Computed values

Si(001)-(2×1) surface terminated with hydrogen except at the reaction site, band of the rock of GeH3 bonded to Ge (2 modes per cell) at the reacting site after the step GeH4(g) → GeH3* + H* (at the two atoms of one dimer (bare Ge and bare Ge)), lateral cell size 2.4 nm² | DFT-PBEsol (remark: the product may have lower forms) | harmonic band position averaged over modes with intensities as weights: 439 cm⁻¹